Computed values

kyanite (Al2SiO5) [P-1], neutral Al vacancy (site 3 of 4), 32-atom cell | r2SCAN+D4 | net magnetic moment of the simulation cell (spin only) 3 μB | largest local magnetic moment (spin contribution) 0.459 μB